Nb_6 cluster on monolayer MoS$_2$, most stable cluster geometry obtained, surface reaction not included | rev-vdW-DF2 (remark: the same calculation in r2SCAN+rVV10 missed its lab check) | energy released per atom when isolated adatoms aggregate into the cluster (positive if exothermic) 2.34 eV | formation energy per atom with respect to bulk metal 2.05 eV
Ag_3 on Ru(0001)-(2×2)-O (0.25 ML, hcp sites), most stable cluster geometry obtained, surface reaction not included | DFT (PBEsol) (remark: the same calculation in r2SCAN+rVV10 missed its lab check) | energy released per atom when isolated adatoms aggregate into the cluster (positive if exothermic) 0.19 eV | dissociation energy for loss of one atom as an isolated adatom 0.41 eV | formation energy per atom with respect to bulk metal 0.39 eV | cohesive energy per atom of the adsorbed cluster, including its bonding to the surface, vs. free atoms (positive = bound) 2.70 eV
supported Ta_6 cluster on bare TiN(100), most stable cluster geometry obtained, surface reaction not included | RPBE (remark: the same calculation in r2SCAN+rVV10 missed its lab check; a larger cell may hold a lower, longer shape) | energy released per atom when isolated adatoms aggregate into the cluster (positive if exothermic) 2.29 eV | formation energy per atom with respect to bulk metal 1.77 eV | cohesive energy per atom of the adsorbed cluster, including its bonding to the surface, vs. free atoms (positive = bound) 5.71 eV | splitting energy into 4-atom + 2-atom adsorbed clusters 2.61 eV | splitting energy into 3-atom + 3-atom adsorbed clusters 4.22 eV
adsorbed W cluster of size n = 4 on Ag(111), most stable cluster geometry obtained, surface reaction not included | r²SCAN+rVV10 (remark: this method missed its lab check) | energy released per atom when isolated adatoms aggregate into the cluster (positive if exothermic) 2.64 eV | formation energy per atom with respect to bulk metal 3.37 eV | cohesive energy per atom of the adsorbed cluster, including its bonding to the surface, vs. free atoms (positive = bound) 4.98 eV | splitting energy into 2-atom + 2-atom adsorbed clusters 4.22 eV
supported Ir_2 cluster on bare AlN(10-10), most stable cluster geometry obtained, surface reaction not included | r²SCAN+rVV10 (remark: this method missed its lab check) | energy released per atom when isolated adatoms aggregate into the cluster (positive if exothermic) 1.02 eV | dissociation energy for loss of one atom as an isolated adatom 2.03 eV | formation energy per atom with respect to bulk metal 2.72 eV | cohesive energy per atom of the adsorbed cluster, including its bonding to the surface, vs. free atoms (positive = bound) 4.86 eV
a 5-atom Mo cluster on Cu(111), lowest form found, unreacted with the surface | RPBE (remark: the same calculation in r2SCAN+rVV10 missed its lab check) | energy released per atom when isolated adatoms aggregate into the cluster (positive if exothermic) 1.72 eV | dissociation energy for loss of one atom as an isolated adatom 1.70 eV | formation energy per atom with respect to bulk metal 1.90 eV | cohesive energy per atom of the adsorbed cluster, including its bonding to the surface, vs. free atoms (positive = bound) 3.75 eV | splitting energy into 3-atom + 2-atom adsorbed clusters 1.10 eV
W_6 on the (101) surface of α-cristobalite SiO$_2$ bearing 4.9 Cl atoms per nm², most stable cluster geometry obtained, surface reaction not included | HSE06+D3(BJ)//r²SCAN+rVV10 (remark: the same calculation in r2SCAN+rVV10 missed its lab check; rests on an intact structure that is metastable against reacting with the surface) | energy released per atom when isolated adatoms aggregate into the cluster (positive if exothermic) 3.82 eV | cohesive energy per atom of the adsorbed cluster, including its bonding to the surface, vs. free atoms (positive = bound) 4.28 eV | splitting energy into 4-atom + 2-atom adsorbed clusters 6.81 eV
a 6-atom Mn cluster on bare GaN(10-10), lowest form found, unreacted with the surface | DFT (PBEsol) (remark: the same calculation in r2SCAN+rVV10 missed its lab check; a larger cell may hold a lower, longer shape; the flat form isn't level) | energy released per atom when isolated adatoms aggregate into the cluster (positive if exothermic) 0.63 eV | dissociation energy for loss of one atom as an isolated adatom 0.52 eV | cohesive energy per atom of the adsorbed cluster, including its bonding to the surface, vs. free atoms (positive = bound) 3.14 eV | splitting energy into 4-atom + 2-atom adsorbed clusters 0.99 eV | splitting energy into 3-atom + 3-atom adsorbed clusters 2.21 eV